Calculations on NaRh₄Ga₂Bi₂ (space group P4/mmm, tetragonal) with r2SCAN yield a volume of 19.4 Å³ per atom.